Computed values

formula & space group & case & method & remark & result \\
\hline
orthorhombic ordered NiGe₀.₅Si₀.₅ & Pmc2₁ & (010)-oriented surface, film thickness 11.2 Å & r²SCAN & - & near-Fermi-level density of states (DOS, window half-width ≈ 0.2 eV) 0.472 states/eV per atom \\
HfWO4 & Cmmm & (010) surface, 3.5 Å film & PBEsol & - & near-Fermi-level density of states (DOS, window half-width ≈ 0.2 eV) 0.506 states/eV per atom \\
orthorhombic WSiGe & Pmmn & (010)-oriented surface, film thickness 8.1 Å & PBE & - & near-Fermi-level density of states (DOS, window half-width ≈ 0.2 eV) 0.706 states/eV per atom \\
ZrTiNbN3 & P3m1 & - & r²SCAN & - & near-Fermi-level density of states (DOS, window half-width ≈ 0.2 eV) 0.384 states/eV per atom \\
W2GeSi3 & Amm2 & (010) surface, 4.6 Å film & rev-vdW-DF2 & doubtful & near-Fermi-level density of states (DOS, window half-width ≈ 0.2 eV) 0.779 states/eV per atom \\
rhombohedral AgAl & R3̄m & (101̄1)-oriented surface, film thickness 10.2 Å & PBE+D3 & doubtful & near-Fermi-level density of states (DOS, window half-width ≈ 0.2 eV) 0.287 states/eV per atom \\
Co3Al8 & C2/m & (100) surface, 12.1 Å film & PBE & - & near-Fermi-level density of states (DOS, window half-width ≈ 0.2 eV) 0.377 states/eV per atom \\
tetragonal CrS₂ & I4̄2d & - & PBE & - & near-Fermi-level density of states (DOS, window half-width ≈ 0.2 eV) 0.427 states/eV per atom; spin polarisation near the Fermi level 97.82 %; highest spin magnetic moment among all atomic sites 2.026 μ_B \\
body-centered tetragonal In & - & (001)-oriented surface, film thickness 4.6 Å & optB88-vdW & doubtful & near-Fermi-level density of states (DOS, window half-width ≈ 0.2 eV) 0.824 states/eV per atom \\
monoclinic W₂Mo₅ & C2/m & (110)-oriented surface, film thickness 8.7 Å & PBE & - & near-Fermi-level density of states (DOS, window half-width ≈ 0.2 eV) 0.886 states/eV per atom \\
trigonal CrPtTe₂ & P3̄m1 & - & PBEsol & - & near-Fermi-level density of states (DOS, window half-width ≈ 0.2 eV) 0.649 states/eV per atom; average electron speed at the Fermi level 4.891 10⁵ m/s; spin polarisation near the Fermi level 5.20 %; highest spin magnetic moment among all atomic sites 3.052 μ_B \\
corundum-type Ti₂O₃ & R3̄c & - & LDA & doubtful & near-Fermi-level density of states (DOS, window half-width ≈ 0.2 eV) 0.431 states/eV per atom \\
hexagonal WN & P6̄m2 & (112̄0)-oriented surface, film thickness 5.7 Å & revPBE & doubtful & near-Fermi-level density of states (DOS, window half-width ≈ 0.2 eV) 0.335 states/eV per atom \\
Ta5NbN6 & P-62m & (10-10) surface, 13.5 Å film & r²SCAN & - & near-Fermi-level density of states (DOS, window half-width ≈ 0.2 eV) 0.290 states/eV per atom \\
orthorhombic TaNi₃ & Pmmn & (100)-oriented surface, film thickness 10.6 Å & PBE & - & near-Fermi-level density of states (DOS, window half-width ≈ 0.2 eV) 0.597 states/eV per atom \\
tetragonal Nb₅Te₄ & I4/m & - & PBE & - & near-Fermi-level density of states (DOS, window half-width ≈ 0.2 eV) 0.589 states/eV per atom \\